First-principles data

Compound, Symmetry, Theory, Energy at which direct absorption first reaches 1 per micrometre [eV], Calculated blueshift of the absorption onset from the bandgap [eV], Energy at which direct absorption first reaches 10 per micrometre [eV], "Linear absorption coefficient (direct transitions, 589 nm) [per μm]", η_max of an ideal 0.5 μm thick solar cell (direct transitions only) [%]
Cl₆InMgNa, P3̄1c, r2SCAN+rVV10 shifted to the HSE06 gap, 5.26, 0.06, 5.52, 0.00, 0.0
MgCoSiO4, Pnma, r2SCAN+U shifted to the HSE06 gap, 5.18, 0.65, 6.27, 0.00, 0.0
Co(IO₃)₂ (cobalt(II) iodate), P2₁, r2SCAN shifted to the HSE06 gap, 3.81, 0.12, 5.32, 0.00, 0.3
CrVO4-type titanium(III) phosphate, Cmcm, r2SCAN+U shifted to the HSE06 gap, 3.46, 0.22, 5.12, 0.00, 1.0
Ag₂BaCl₆Cs₂, C2/m, r2SCAN+rVV10 shifted to the HSE06 gap, 4.81, 0.37, 5.55, 0.00, 0.0
InNaS₄Sn, I4̄, r2SCAN+rVV10 shifted to the HSE06 gap, 3.25, 0.07, 3.88, 0.00, 2.5
Cl₇ScTl₄, C2/m, r2SCAN+rVV10 shifted to the HSE06 gap, 3.78, 0.14, 4.69, 0.00, 0.4
CaCs₂S₄Th, P2/m, r2SCAN+rVV10 shifted to the HSE06 gap, 3.50, 0.53, 3.97, 0.00, 1.6
Li2CePuCl8, P2/m, r2SCAN+U shifted to the HSE06 gap, 5.27, 1.64, 5.44, 0.00, 0.0
CoO₈V₃, Iba2, r2SCAN+U shifted to the HSE06 gap, 3.09, 0.11, 3.92, 0.00, 3.6
KBe2ScCl8, R-3, r2SCAN+rVV10 shifted to the HSE06 gap, 4.40, 0.04, 5.22, 0.00, 0.0
C24H18N10O10, P-1, r2SCAN+rVV10 shifted to the HSE06 gap, 3.24, 0.05, 4.07, 0.00, 1.5